Calculated properties

Formula & Space group & Case & Theory & Magnetic moment per atom [μB per atom] \\
\hline
CoPt2Cu & - & (110) film, about 8 Å thick, with Rh for the outermost Co & vdW-DF2 & 0.5 \\
monoclinic NiC2N2S2 & No. 12 & - & r2SCAN+rVV10 & 0.3 \\